Computed values

We ran r²SCAN on monoclinic FePSe (P2_1/c) and found that its mass density is 6.31 g/cm3, its energy relative to competing phases is 3 meV/atom and its cohesive energy (E_coh) is 3.91 eV atom⁻¹. In the lab, it shows a density of 6.2 g/cm³ (arsenopyrite type, 298 K, X-ray density).
We ran r2SCAN+U on rhombohedral TiMnBa2O6 (R-3m) and found that its mass density is 6.03 g/cm3 and its energy relative to competing phases is 26 meV/atom.
When wolframite-type NbInO4 is calculated with r²SCAN, the mass density is 6.22 g/cm3, the energy relative to competing phases is -54 meV/atom and the cohesive energy (E_coh) is 5.88 eV atom⁻¹.
We ran r²SCAN on monoclinic SrP3 (C2/m) and found that its mass density is 3.34 g/cm3, its energy relative to competing phases is -34 meV/atom and its cohesive energy (E_coh) is 3.77 eV atom⁻¹.
We ran r²SCAN on rhombohedral IrFe4 (R-3m) and found that its mass density is 11.03 g/cm3, its energy relative to competing phases is 5 meV/atom, its cohesive energy (E_coh) is 5.29 eV atom⁻¹ and its total DOS at the Fermi energy is 0.36 per eV per atom.
We ran r²SCAN on trigonal AlLiCs2F6 (P-3m1) and found that its mass density is 4.16 g/cm3, its energy relative to competing phases is -15 meV/atom and its cohesive energy (E_coh) is 4.64 eV atom⁻¹.
When rhombohedral GeI3 (R-3) is calculated with r2SCAN+rVV10, the mass density is 4.45 g/cm3, the energy relative to competing phases is 0 meV/atom and the cohesive energy (E_coh) is 2.38 eV atom⁻¹.
When Mg2Ti5C3 (R-3m) is calculated with r²SCAN, the mass density is 3.73 g/cm3, the energy relative to competing phases is 32 meV/atom, the cohesive energy (E_coh) is 5.61 eV atom⁻¹ and the total DOS at the Fermi energy is 0.48 per eV per atom.
When monoclinic Zn2GeSiN4 (P2_1) is calculated with r²SCAN, the mass density is 5.51 g/cm3, the energy relative to competing phases is 6 meV/atom and the cohesive energy (E_coh) is 4.46 eV atom⁻¹.
When orthorhombic Co4Hf3Ge2Si2 (Immm) is calculated with r²SCAN, the mass density is 10.41 g/cm3, the energy relative to competing phases is -12 meV/atom, the cohesive energy (E_coh) is 5.68 eV atom⁻¹ and the total DOS at the Fermi energy is 0.40 per eV per atom.
When tetragonal AlIn3P4 (I-42m) is calculated with r²SCAN, the mass density is 4.23 g/cm3, the energy relative to competing phases is 3 meV/atom and the cohesive energy (E_coh) is 3.51 eV atom⁻¹.
We ran r²SCAN on monoclinic PbK2F4 (P2_1/c) and found that its mass density is 4.38 g/cm3, its energy relative to competing phases is 28 meV/atom and its cohesive energy (E_coh) is 3.89 eV atom⁻¹.
When orthorhombic SnTi2O6 (Pbcn) is calculated with r2SCAN+U+rVV10, the mass density is 5.35 g/cm3 and the energy relative to competing phases is 10 meV/atom.
When W3B2 (P4/mbm) is calculated with r²SCAN, the mass density is 16.60 g/cm3, the energy relative to competing phases is 33 meV/atom, the cohesive energy (E_coh) is 7.53 eV atom⁻¹ and the total DOS at the Fermi energy is 0.40 per eV per atom.
We ran r2SCAN+U on orthorhombic VBaOF4 (Fdd2) and found that its mass density is 4.65 g/cm3 and its energy relative to competing phases is 15 meV/atom.
When cubic InAu2Sc (Fm-3m) is calculated with r²SCAN, the mass density is 12.02 g/cm3, the energy relative to competing phases is 17 meV/atom, the cohesive energy (E_coh) is 4.00 eV atom⁻¹ and the total DOS at the Fermi energy is 0.43 per eV per atom.
When tetragonal TiP (I4_1md) is calculated with r²SCAN, the mass density is 4.19 g/cm3, the cohesive energy (E_coh) is 5.16 eV atom⁻¹ and the total DOS at the Fermi energy is 0.603 per eV per atom. As measured, TiP (P63/mmc) has a density of 4.27 g/cm³ (X-ray).
We ran r²SCAN on rhombohedral CdPbF6 (R-3) and found that its mass density is 5.76 g/cm3, its energy relative to competing phases is -21 meV/atom and its cohesive energy (E_coh) is 3.39 eV atom⁻¹.
When rhombohedral MoV2GaO6 (R3) is calculated with r²SCAN, the mass density is 5.86 g/cm3 and the cohesive energy (E_coh) is 5.73 eV atom⁻¹.
We ran r²SCAN on tetragonal MgCu2O2 (I4_1/amd) and found that its mass density is 5.31 g/cm3, its energy relative to competing phases is 265 meV/atom and its cohesive energy (E_coh) is 4.27 eV atom⁻¹.
When hexagonal CuTbGe (P6_3mc) is calculated with GGA-PBEsol, the mass density is 8.89 g/cm3, the energy relative to competing phases is -53 meV/atom and the total DOS at the Fermi energy is 0.16 per eV per atom.
We ran rev-vdW-DF2 on SiBrCl2 (C2/m) and found that its mass density is 2.44 g/cm3 and its energy relative to competing phases is 19 meV/atom.
When rutile NbO2 (P4_2/mnm) is calculated with r²SCAN, the mass density is 5.87 g/cm3, the energy relative to competing phases is 51 meV/atom, the cohesive energy (E_coh) is 6.78 eV atom⁻¹ and the total DOS at the Fermi energy is 0.48 per eV per atom. As measured, it has a density of 5.9 g/cm³ (rutile type). As measured, NbO2 (tetragonal, I41/a) has a cohesive energy of 6.9272 eV per atom (0 K).
We ran r²SCAN on triclinic ErPSe4 (P-1) and found that its mass density is 5.04 g/cm3 and its energy relative to competing phases is -34 meV/atom.
When hexagonal Th2YB6C3 (P6/mmm) is calculated with r²SCAN, the mass density is 7.60 g/cm3, the energy relative to competing phases is -31 meV/atom, the cohesive energy (E_coh) is 6.96 eV atom⁻¹ and the total DOS at the Fermi energy is 0.23 per eV per atom.
When triclinic Sn4TiO10 (P-1) is calculated with r²SCAN, the mass density is 6.43 g/cm3, the energy relative to competing phases is 21 meV/atom and the cohesive energy (E_coh) is 5.21 eV atom⁻¹.
We ran r²SCAN on orthorhombic Co5MoTi6 (Immm) and found that its mass density is 6.86 g/cm3, its energy relative to competing phases is 10 meV/atom, its cohesive energy (E_coh) is 5.13 eV atom⁻¹ and its total DOS at the Fermi energy is 0.50 per eV per atom.
We ran r²SCAN on tetragonal CuMgAs (P4/nmm) and found that its mass density is 5.52 g/cm3, its energy relative to competing phases is 18 meV/atom and its cohesive energy (E_coh) is 3.25 eV atom⁻¹.
When tetragonal NiYBC (P4/nmm) is calculated with GGA-PBEsol, the mass density is 6.01 g/cm3, the energy relative to competing phases is -20 meV/atom and the total DOS at the Fermi energy is 0.18 per eV per atom.
When rhombohedral Ni8HfMg3 (R3m) is calculated with r²SCAN, the mass density is 7.73 g/cm3, the energy relative to competing phases is 4 meV/atom, the cohesive energy (E_coh) is 4.33 eV atom⁻¹ and the total DOS at the Fermi energy is 0.76 per eV per atom.
We ran GGA-PBEsol on Ni3Sb2Te2 (Cm) and found that its mass density is 8.34 g/cm3, its energy relative to competing phases is 45 meV/atom and its total DOS at the Fermi energy is 0.50 per eV per atom.
We ran r²SCAN on Fe5Ga3Ge2 (P4/mmm) (no spin) and found that its mass density is 9.09 g/cm3, its cohesive energy (E_coh) is 3.73 eV atom⁻¹ and its total DOS at the Fermi energy is 0.965 per eV per atom.